DFT results

ordered Hf0.5Zr0.5O2 in #65; DFT (PBEsol); enthalpy of formation: -3.56 eV atom⁻¹